Calculations on La₂SeSCl₂ in #31 with LDA (remark: doubtful: it includes the strain energy of another functional's geometry) yield a mixing enthalpy with respect to Pnma LaSeCl and Pnma LaSCl of 5.115 meV per atom.